Simulation summary

Q: What does PBEsol on HSE06 geometries give for Ga on Zr's site next to Si on Zr's site in monoclinic ZrO2 (P21/c) (charge 0, spin 1/2, about C1 symmetry, nucleus: Zr with 7 O at 2.04 to 2.36 Å, 2.16 Å from the atom with the most spin) (remark: a lower, rearranged state exists)?
A: The quadrupolar coupling constant of ⁹¹Zr is 27.9 MHz and the N↑ − N↓ in the atom's Voronoi cell is -0.003 electrons.

Task: estimate the PBEsol on HSE06 geometries result for Sc on Hf's site next to Y on Hf's site in HfZrO4 (Pc) (polar orthorhombic phase, Hf and Zr in alternate (001) planes, charge -1, spin 1/2, about C1 symmetry, nucleus: Zr with 7 O at 2.04 to 2.24 Å, 2.14 Å from the atom with the most spin) (remark: this charge is never the stable one).
Answer: quadrupolar coupling constant of ⁹¹Zr 16.9 MHz and N↑ − N↓ in the atom's Voronoi cell -0.007 electrons